Simulation summary

1. gaseous SO2Cl2, name: sulfuryl chloride: r²SCAN-D4//ωB97X-D3(BJ) (remark: not checked against measurements) VIE 11.73 eV, adiabatic IP 11.50 eV, vertical EA 0.95 eV, anion vertical detachment energy 4.24 eV
2. gaseous nOctSH, name: 1-octanethiol: PBE0-D3(BJ)//ωB97X-D3(BJ) VIE 8.84 eV, adiabatic IP 8.35 eV
3. gaseous SiFBr3, name: tribromofluorosilane: ωB97M-V//ωB97X-D3(BJ) VIE 10.98 eV, adiabatic IP 10.58 eV
4. gaseous SnCl4(py), name: tetrachloro(pyridine)tin: ωB97M-V//ωB97X-D3(BJ) (remark: not checked against measurements) VIE 10.57 eV, vertical EA 0.65 eV, EA_ad 2.04 eV, anion vertical detachment energy 3.20 eV
5. gaseous AlCl(NMe2), name: chloro(dimethylamido)aluminium: B2GP-PLYP-D3(BJ)//ωB97X-D3(BJ) (remark: not checked against measurements) VIE 8.06 eV, adiabatic IP 7.06 eV, vertical EA 1.17 eV, EA_ad 1.65 eV, anion vertical detachment energy 2.09 eV
6. gaseous MnMe(CO)3, name: tricarbonyl(methyl)manganese: ωB97M-V//ωB97X-D3(BJ) (remark: not checked against measurements; a ground state's spin is unsure) VIE 8.29 eV
7. gaseous TeEtCl, name: chloro(ethyl)tellurium: ωB97M-V//ωB97X-D3(BJ) (remark: not checked against measurements) VIE 8.27 eV, adiabatic IP 8.21 eV, vertical EA 0.35 eV, EA_ad 1.50 eV, anion vertical detachment energy 2.58 eV
8. gaseous SF2Cl, name: chlorodifluorosulfur: r²SCAN-D4//ωB97X-D3(BJ) (remark: not checked against measurements) VIE 10.18 eV, vertical EA 1.99 eV, anion vertical detachment energy 3.56 eV
9. gaseous Ta(SH)3, name: tris(sulfanyl)tantalum: PBE0-D3(BJ)//ωB97X-D3(BJ) (remark: not checked against measurements; a ground state's spin is unsure; the neutral has a lower form) VIE 7.68 eV, adiabatic IP 6.96 eV, vertical EA 1.14 eV, adiabatic electron affinity (AEA) for forming the rearranged anion 3.35 eV
10. gaseous Al(nPr)Cl2, name: dichloro(propyl)aluminium: ωB97M-V//ωB97X-D3(BJ) VIE 10.38 eV, adiabatic IP 9.35 eV
11. gaseous SiH3(OiPr), name: isopropoxysilane: CCSD(T)//ωB97X-D3(BJ) (remark: not checked against measurements) VIE 10.44 eV, adiabatic IP 9.87 eV
12. gaseous VOBr3, name: tribromooxovanadium: B2GP-PLYP-D3(BJ)//ωB97X-D3(BJ) (remark: not checked against measurements; spin-contaminated) VIE 10.77 eV
13. gaseous TiCl(OH)3, name: chlorotrihydroxotitanium: r²SCAN-D4//ωB97X-D3(BJ) (remark: not checked against measurements) VIE 10.59 eV, adiabatic IP 10.28 eV, vertical EA 0.09 eV, EA_ad 0.74 eV, anion vertical detachment energy 1.42 eV
14. gaseous Hf(NH2)3(NMe2), name: triamido(dimethylamido)hafnium: r²SCAN-D4//ωB97X-D3(BJ) (remark: not checked against measurements) VIE 7.58 eV, adiabatic IP 6.93 eV
15. gaseous MeCpH, name: 1-methylcyclopentadiene: r²SCAN-D4//ωB97X-D3(BJ) (remark: this method's mean absolute error is over its lab check's limit) VIE 7.91 eV
16. gaseous RuClBr2, name: dibromochlororuthenium: ωB97M-V//ωB97X-D3(BJ) (remark: not checked against measurements) VIE 9.55 eV, vertical EA 3.17 eV, EA_ad 3.91 eV, anion vertical detachment energy 4.39 eV
17. gaseous PtBr4, name: platinum tetrabromide: ωB97M-V//ωB97X-D3(BJ) (remark: not checked against measurements; a ground state's spin is unsure) VIE 9.64 eV, adiabatic IP 9.41 eV, vertical EA 4.91 eV, EA_ad 5.04 eV
18. gaseous CuCl, name: copper monochloride: ωB97M-V//ωB97X-D3(BJ) VIE 10.04 eV
19. gaseous NC4H8, name: the neutral radical of the pyrrolidino ligand: r²SCAN-D4//ωB97X-D3(BJ) (remark: not checked against measurements) VIE 8.96 eV, adiabatic ionization energy (AIE) including structural rearrangement of the cation 5.40 eV, vertical EA -0.04 eV, anion vertical detachment energy 0.70 eV
20. gaseous BOCl2, name: dichlorooxoboron: PBE0-D3(BJ)//ωB97X-D3(BJ) (remark: not checked against measurements; not a one-electron transition, so may not be a spectrum's first strong band) VIE 11.98 eV
21. gaseous BHEt, name: ethylhydridoboron: r²SCAN-D4//ωB97X-D3(BJ) (remark: not checked against measurements) VIE 8.03 eV
22. gaseous SnMeEt, name: ethyl(methyl)tin: r²SCAN-D4//ωB97X-D3(BJ) (remark: not checked against measurements) VIE 7.68 eV, adiabatic IP 7.36 eV, vertical EA 0.82 eV, EA_ad 0.93 eV, anion vertical detachment energy 0.95 eV
23. gaseous BOF2, name: difluorooxoboron: r²SCAN-D4//ωB97X-D3(BJ) (remark: not checked against measurements) VIE 13.64 eV, adiabatic IP 13.13 eV, vertical EA 2.94 eV, EA_ad 3.50 eV, anion vertical detachment energy 4.08 eV
24. gaseous Pd(allyl)(NH2), name: (allyl)(amido)palladium: CCSD(T)//ωB97X-D3(BJ) (remark: not checked against measurements) VIE 7.99 eV, adiabatic IP 7.53 eV, vertical EA 0.11 eV, EA_ad 0.60 eV, anion vertical detachment energy 1.01 eV